First-principles data

Within HSE06, As_N in beta-Si3N4 (charge +1, spin 1/2, on the N site with 3 Si at a mean 1.73 Å, about C3h symmetry, nucleus: N with 3 Si at 1.73 Å, 5.77 Å from the atom with the most spin, mean of 2 alike) (remark: this charge is never the stable one) is found to have an isotropic ¹⁴N hyperfine coupling a of 0.56 MHz, an axial ¹⁴N hyperfine coupling b (A∥ = a + 2b) of 0.32 MHz, a quadrupole coupling eQVzz/h of ¹⁴N of -2.23 MHz, a field-gradient asymmetry η of 0.00, a net spin on the atom (in its Voronoi cell) of 0.005 electrons and a net p spin on the atom (in its PAW sphere) of 0.004 electrons.

Interstitial H in wurtzite AlN [P63mc] (charge 0, spin 1/2, about C3v symmetry, nucleus: N with 4 Al at 1.88 to 1.90 Å, 2.33 Å from the atom with the most spin, mean of 3 alike) was studied in r2SCAN on HSE06 geometries (remark: this charge is never the stable one; in a test radical the isotropic part was over 25% off the all-electron value), where its isotropic ¹⁴N hyperfine coupling a equals 9.29 MHz and its axial ¹⁴N hyperfine coupling b (A∥ = a + 2b) equals 3.10 MHz.

Ge on Ga's site next to a vacancy of Ga in wurtzite GaN [P63mc] (charge -1, spin 1/2, about Cs symmetry, nucleus: N with 3 Ga at 1.85 to 1.86 Å, 3.49 Å from the atom with the most spin, mean of 2 alike) was studied in DD-PBE0 on HSE06 geometries, where its isotropic ¹⁴N hyperfine coupling a equals 3.21 MHz, its axial ¹⁴N hyperfine coupling b (A∥ = a + 2b) equals 1.79 MHz, its quadrupole coupling eQVzz/h of ¹⁴N equals -2.21 MHz and its net spin on the atom (in its Voronoi cell) equals 0.034 electrons.

Within HSE06, V_Si in Si2N2O [#36] (charge -3, spin 1/2, about C1 symmetry, nucleus: N with 2 Si at 1.63 to 1.64 Å, 2.77 Å from the atom with the most spin) is found to have an isotropic ¹⁴N hyperfine coupling a of 33.1 MHz, an axial ¹⁴N hyperfine coupling b (A∥ = a + 2b) of 8.88 MHz, a quadrupole coupling eQVzz/h of ¹⁴N of -1.27 MHz, a field-gradient asymmetry η of 0.65, a net spin on the atom (in its Voronoi cell) of 0.179 electrons and a net s spin on the atom (in its PAW sphere) of 0.013 electrons.